With rev-vdW-DF2, we obtain for the band of the symmetric C-H stretch of CH3 bonded to Si (3 modes per cell) at the reacting site after the step O-H* + SiMe3(NMe2) → O-SiMe3* + HNMe2 on hydroxylated hexagonal La2O3(0001) at a coverage of 10.0 OH per nm² (slab model with a cell area of 1.2 nm²) (remark: not checked against measurements; one of several forms of this termination; the product may have lower forms) an out-of-plane IR intensity per cell of 2.5 km/mol. With r2SCAN+rVV10, we obtain for the band of the rock of CH3 bonded to C (mixed with the C-C stretch of CH3 bonded to C; the 3rd highest in wavenumber of 3 such; one mode per cell) at the reacting site after the step O-H* + SiMe3(NEt2) → O-SiMe2(NEt2)* + CH4 on (101) surface of α-cristobalite SiO2 with 4.9 Q³ silanols/nm² (slab model with a cell area of 1.6 nm²) (remark: not checked against measurements; the product may have lower forms) an out-of-plane IR intensity per cell of 7.6 km/mol. With GGA-PBEsol, we obtain for the band of the umbrella of CH3 bonded to Sn (3 modes per cell) at the reacting site before the step O-SnMe3* + H2O → O-SnMe2(OH)* + CH4 (earlier: SnMe4 binds at O-H and loses Me as CH4) on amorphous InGaZnO4 with 6.9 OH per nm² (1.2 nm² cell) (remark: not checked against measurements; one small patch, and a learned potential made the glass) an out-of-plane IR intensity per cell of 4.0 km/mol. Calculations on the band of the rock of CH3 bonded to N (the 2nd highest in wavenumber of 3 such; 3 modes per cell) at the reacting site after the step N-H* + Hf(NMe2)4 → N-Hf(NMe2)3* + HNMe2 on AlN(10-10), with one NH2 on each top Al and one H on each top N (0.9 nm² cell) with rev-vdW-DF2 (remark: not checked against measurements; the product may have lower forms) yield an out-of-plane IR intensity per cell of 5.7 km/mol. Calculations on the band of the bend of CH bonded to two C and Ru (mixed with the C-C stretch of CH bonded to two C and Ru; the 4th highest in wavenumber of 7 such; one mode per cell) at the reacting site after the step RuCp2 → C10H9Ru* + H* (RuCp2 dissociates at a C-H bond of a ring) on iridium(111) carrying a quarter monolayer of oxygen in fcc hollows, (2×2) (slab model with a cell area of 1.0 nm²) with GGA-PBEsol (remark: not checked against measurements; the product may have lower forms) yield an out-of-plane IR intensity per cell of 0.2 km/mol. With GGA-PBEsol, we obtain for the band of the twist of CH2 bonded to C and Si (mixed with the rock of CH3 bonded to C; one mode per cell) at the reacting site after the step N-H* + Si(nPr)(OMe)3 → N-Si(nPr)(OMe)2* + MeOH on β-Si3N4(0001) with 6.0 NH2/nm² and 6.0 NH/nm² (slab model with a cell area of 1.5 nm²) (remark: not checked against measurements; the product may have lower forms; rough, from few k-points) an infrared intensity per cell, sum of the two in-plane polarizations of 15 km/mol. Calculations on the band of the scissor of SiH2 bonded to Cl and Ge (one mode per cell) at the reacting site after the step SiH3Cl(g) → SiH2Cl* + H* (at the two atoms of one dimer (bare Si and bare Ge)) on clean Si(001)-2×1 (2.4 nm² cell) with r2SCAN+rVV10 (remark: not checked against measurements; the product may have lower forms) yield an out-of-plane IR intensity per cell of 25 km/mol. With rev-vdW-DF2, we obtain for the band of the wag of CH2 bonded to C and three Ru (one mode per cell) at the reacting site after the step ZnEt2 → ZnEt* + Et* on pristine Ru(0001) slab (slab model with a cell area of 1.0 nm²) (remark: not checked against measurements; the product may have lower forms) an out-of-plane IR intensity per cell of 0.0 km/mol. Calculations on the band of the bend of OH bonded to Hf and In (the higher in wavenumber of 2 such; one mode per cell) at the reacting site after the step O-H* + InMe3 → O-InMe2* + CH4 on (-111) facet of monoclinic HfO2 hydroxylated to 2.3 terminal and 2.3 bridging OH sites per nm² (slab model with a cell area of 1.3 nm²) with r2SCAN+rVV10 (remark: not checked against measurements; noisy force constants; the product may have lower forms) yield an out-of-plane IR intensity per cell of 53 km/mol. Calculations on the band of the rock of CH3 bonded to N (the highest in wavenumber of 4 such; one mode per cell) at the reacting site after the step SiMe3(NMe2) → SiMe3* + NMe2* on pristine Au(111) slab (slab model with a cell area of 1.2 nm²) with r2SCAN+rVV10 (remark: not checked against measurements; the real surface's full reconstruction is left out; the product may have lower forms) yield an out-of-plane IR intensity per cell of 0.3 km/mol. Calculations on the band of the skeletal bend at N bonded to two C and two Mo (mixed with the skeletal bend at Mo bonded to 10 Mo and N; one mode per cell) at the reacting site after the step SiH3(NiPr2) → SiH3* + NiPr2* on pristine Mo(110) slab (slab model with a cell area of 1.1 nm²) with rev-vdW-DF2 (remark: not checked against measurements; the product may have lower forms) yield an out-of-plane IR intensity per cell of 0.0 km/mol. Calculations on the band of the antisymmetric C-H stretch of CH3 bonded to Si (6 modes per cell) at the reacting site after the step SiMe3(NMe2) → SiMe3* + NMe2* on bare Ge(100), with buckled dimers (p(2×2)) (1.3 nm² cell) with rev-vdW-DF2 (remark: not checked against measurements; the product may have lower forms) yield an out-of-plane IR intensity per cell of 12 km/mol.